First-principles data

| crystal | space group | system | theory | remark | magnetic moment [μ_B/atom] | experiment |
|---|---|---|---|---|---|---|
| (11-20) chromium aluminum carbide surface | #160 | 5.6 Å film | HISS | - | 1.2 | - |
| Y2CoSi2 | C2/m | - | DFT (PBEsol) | - | 0.0 | - |
| Fe3Co2Ga | #12 | - | v2-sregTM | - | 1.8 | - |
| (001) Fe4Pt2Pd3 surface | #12 | 15.3 Å film | r2SCAN meta-GGA | - | 1.6 | - |
| MnGaSn | - | slab model of the (001) surface, about 12 Å thick, with In for the outermost Sn | HISS | - | 1.3 | - |
| (010) IrNi5 surface | #8 | 3.8 Å film | r2SCAN meta-GGA | doubtful: the cell isn't fully relaxed | 1.0 | - |
| ErTl | #221 | - | HLE17 | - | 1.2 | - |
| MnFe3PtNi3 | #8 | - | r2SCAN meta-GGA | not the ground state | 1.9 | - |
| FePt2Ni | - | (100) film, about 9 Å thick | rev-vdW-DF2 | - | 1.1 | - |
| (311) L12 Fe3Ge surface | - | 5.4 Å film | r2SCAN meta-GGA | - | 2.1 | - |
| IrRh2CoAl4 | R-3m | (10-10) surface, 3.6 Å film | DFT (PBEsol) | - | 0.1 | - |
| HfVSnS6 | #8 | - | r²SCAN+D3(BJ) | - | 0.1 | - |
| (11-20) Ru2CoNi surface | #187 | 6.5 Å film | DFT (PBEsol) | - | 0.4 | - |
| Co2Al3 | #166 | - | MS-B86bl | - | 0.3 | - |
| Mn4Ir3PtSn4 | P-43m | - | r2SCAN meta-GGA | not the ground state | 1.3 | - |
| (110) Fe4CoPd2Ni surface | #99 | 3.7 Å film | DFT (PBEsol) | - | 1.9 | - |
| iron | #225 | - | DFT-LDA | doubtful | 0.0 | Fe (phase not stated): saturation moment per atom 2.22 μB (bulk crystalline) |
| Y2Mn2ReNiSi4 | #82 | - | r2SCAN meta-GGA | - | 0.6 | - |
| EuHg3 | - | slab model of the (0001) surface, about 8 Å thick, with Cd for the outermost Eu | DFT (PBEsol) | - | 0.6 | - |
| (101) Mn3Co7 surface | #123 | 9.6 Å film | r2SCAN meta-GGA | not the ground state; doubtful | 2.2 | - |
| LaPdMnGe2 | #119 | - | DFT (PBEsol) | - | 0.7 | - |
| (11-20) CoPdNi4 surface | #156 | 5.1 Å film | r2SCAN meta-GGA | - | 0.9 | - |
| (100) Ba3IrO7 surface | #127 | 3.9 Å film | HSE06 hybrid DFT | - | 0.1 | - |
| Co3RuNi4Si4 | #6 | - | DFT (PBEsol) | - | 0.1 | - |